Calculated properties

zircon (ZrSiO4), point defect Mn_Si | r2SCAN with HSE06 band edges (remark: a lower state may be missing; a charge may not be stable; the carriers may be the host's own; this method missed its lab check) | highest stable charge q 3 e
YAG (yttrium aluminium garnet) (space group Ia-3d), substitutional vanadium impurity at the aluminum site, 16a site, CN = 6 (O), d_avg = 1.92 Å | HSE06 (remark: this method missed its lab check) | highest stable charge q 2 e | lower limit of the stable charge states -1 e
ordered Mg0.25Zn0.75Se (space group P-43m), point defect W_i, atomically ordered alloy | r2SCAN with HSE06 band edges (remark: a lower state may be missing) | highest stable charge q 3 e | lower limit of the stable charge states -1 e
silicon carbodiimide nitride (space group Aea2), point defect Ta_Si | DD-RSH-CAM (remark: a further charge may be stable; this method missed its lab check) | highest stable charge q 1 e